Calculated properties

Calculations on Nb3O2N (space group P4/mmm) with rev-vdW-DF2 (remark: doubtful: it includes the strain energy of another functional's geometry) yield an energy of mixing from NbO and NbN in the Pm-3m structure of -100.0 meV/atom.
Calculations on Nb3ON2 (space group P4/mmm) with RPA@r²SCAN (remark: doubtful: the cell and its end members may not have kept one structure) yield an energy of mixing from NbO and NbN in the Pm-3m structure of -89.57 meV/atom.